DFT results

Calculations on the gas-phase dissociative electron attachment e⁻ + Te(tBu)Cl → TeCl⁻ + tBu with B2GP-PLYP-D3(BJ)//ωB97X-D3(BJ) (remark: not checked against measurements) yield an E$_{th}$ (thermochemical, 0 K) of -0.17 eV.
Calculations on the gas-phase proton-transfer reaction IrF$_{5}$I + HI → IrF$_{4}$I$_{2}$ + HF with ωB97M-V//ωB97X-D3(BJ) (remark: this method missed its lab check on activation energies; strong spin-orbit coupling is left out) yield a ΔH≠ at T = 298 K, quartet spin surface, step 2 of 2, relative to separated reactants of -87.7 kJ mol⁻¹.
Calculations on the O$_{\mathrm{N}}$–Zr$_{\mathrm{Al}}$ center in wurtzite aluminum nitride (space group P6$_{3}$mc, No. 186) (charge -1, Cs symmetry, atom: the defect's O, with 3 Al and 1 Zr as neighbours) with PBEsol at r2SCAN's lattice yield a highest single-atom vibrational wavenumber with all other atoms frozen of 696 cm^-1.
Calculations on the etch step (*O)3Si(OH) + HF(g) + NH3(g) → (*O)2SiF(OH) + *OH + NH3(g) (HF breaking the Si-O back bond, with NH3 as the proton's relay) on amorphous SiO$_{2}$ bearing 2.1 trimethylsiloxy groups and 2.1 OH groups per nm² (Si center with Si-O distances of 1.60, 1.61, 1.62 and 1.65 Å before reaction, 1.61 Å bond cleaved, 1.45 nm² simulation cell) with rev-vdW-DF2//r2SCAN+rVV10 (remark: not checked against measurements; one patch of a glass that a learned potential made; one site of one small amorphous model) yield an E$_{rxn}$ (non-interacting products minus non-interacting reactants) of 0.81 eV, an energy of reaction for the most favourable site examined, with reactants and products at infinite separation of -0.94 eV and a reaction energy before product desorption (relative to isolated reactants) of 0.21 eV.
Calculations on the reaction Zn(iPr-amd)(C2H5)* → Zn(iPr-amd)* + C2H5* on Cu(111) (iPr-amd: N,N'-diisopropylacetamidinate) with optB88-vdW//rev-vdW-DF2 (remark: this method puts whole depositions too far uphill) yield a Δ$_{r}$E for separately adsorbed species of 0.05 eV.
Calculations on the pre-reaction complex of the gas-phase protolysis Ga(C$_{2}$H$_{5}$)(CH$_{3}$O)$_{2}$ + CH$_{3}$OH → Ga(CH$_{3}$O)$_{3}$ + C$_{2}$H$_{6}$ (spin singlet) with r2SCAN-D4//ωB97X-D3(BJ) (remark: not checked against measurements) yield a H(298 K) − ΣH(free reactants, 298 K) of -68.7 kJ mol⁻¹.
Calculations on an N atom (bonded to 4 Ga at 1.91 to 1.96 Å; 3.2 Å from the defect's centre; 1.6 Å into the GaN from the interface at the Ga face (0001) of GaN) at an N vacancy with added O (charge +1; 1.6 Å into the GaN from the interface at the Ga face (0001) of GaN) in a stack of coherent epitaxial film of Al$_{0.25}$Ga$_{0.75}$N on the (0001) surface of GaN with PBEsol ΔSCF on HSE06 geometries (remark: atoms' shifts narrowly missed their lab check; one small model of the interface; the alloy is an ordered stand-in) yield a N 1s BE shift (reference: mean line position inside defect-free GaN) of 0.48 eV, an initial-state N 1s CLS vs. the mean line of the defect-free GaN interior of 0.47 eV and a final-state contribution to the N 1s binding-energy shift relative to the mean line inside defect-free GaN of 0.01 eV.
Calculations on the gas-phase reaction Ru(cyclo[CHCHCHCHN])(EtCp) + Si(CH3)(OSiH3)3 → Ru(cyclo[CHCHCHCHN])(CH3) + Si(OSiH3)3(cyclo[C(CH2CH3)CHCHCHCH]) (second reactant: a molecular model of a methyl; surface modeled: a low-k organosilicate) with PBE0-D3(BJ)//ωB97X-D3(BJ) (remark: not checked against measurements) yield an enthalpy change at 298 K from the separated reactants to the singlet activated complex of step 1 of 2 of 239.2 kJ mol⁻¹.
Calculations on the B$_{\mathrm{Si}}$–C$_{\mathrm{Si}}$ center in 4H-silicon carbide (4H polytype, charge 0, spin 1/2, on the quasi-cubic site of Si and the quasi-cubic site of Si, about C1 symmetry, nucleus: Si with 4 C at 1.87 to 1.90 Å, 1.9 Å from the atom with the most spin) with HSE06 hybrid DFT (remark: the isotropic part lacks core polarization) yield a smallest-magnitude principal value of the ²⁹Si hyperfine tensor of 32.4 MHz, a ²⁹Si A-tensor principal component of second-largest magnitude of 32.6 MHz and a largest-magnitude principal component of A(²⁹Si) of 34.7 MHz.
Calculations on near-interface V_O, SiO$_{2}$ on Si-strained Si$_{0.75}$Ge$_{0.25}$(110) (0.1 Å into the Si0.75Ge0.25 from interface 1, total charge 0, reaction: Si-Si + H2O → Si-OH + H-Si) with HSE06 hybrid DFT (remark: one path at one site in one model; an end point may not be fully relaxed; not checked against measurements) yield a relative energy of the initial state (zero: separated neutral site and H$_{2}$O gas molecule) of 0.14 eV, a transition-state energy relative to the isolated neutral site and gas-phase H$_{2}$O of 1.64 eV and an energy change from the isolated neutral site and gaseous H$_{2}$O to the final state of -0.37 eV.
With r2SCAN meta-GGA, we obtain for interstitial H near the Si(001)/Si$_{2}$N$_{2}$O interface (1.0 Å on the Si side of interface 1, coordinated by 1 Si at charge +1 and by 1 Si at charge -1) (remark: one site in one model; one charge is only metastable; includes a wider rearrangement of the stack; its depth differs with its charge; the same calculation in HSE06 missed its lab check) a (+1/-1) charge transition level above the Si VBM of 1.72 eV.
Calculations on the reaction Hf(NMe2)2* + F* + Ga(NMe2)3(g) → Hf(NMe2)3* + GaF(NMe2)2(g) at a top Hf atom (originally bonded to 6 F) on amorphous-state HfOF$_{2}$ (lateral cell area of 1.39 nm²) with RPBE//r2SCAN+rVV10 (remark: not checked against measurements; one site of one small amorphous model) yield a ΔE of ligand uptake of 1.44 eV.